Crystal	System	Method	Remark	Gain in theoretical tensile strength over the clean boundary (negative if weakened) [%]
interstitial B at the Σ7 (321)[-111] symmetric tilt grain boundary in bcc W	one B atom per 0.38 nm² of boundary, pulled along its normal at 0 K with the lateral lattice held, 60-site bicrystal 5.5 Å across at its narrowest with boundaries 13 Å apart	r²SCAN	not checked against measurements	16.1
Pb substituting for Cu at the Σ5 (210)[001] symmetric tilt grain boundary in fcc Cu	one Pb atom per 0.14 nm² of boundary, pulled along its normal at 0 K with the lateral lattice held, 30-site bicrystal 3.6 Å across at its narrowest with boundaries 12 Å apart	GGA-PBEsol	not checked against measurements	-51.1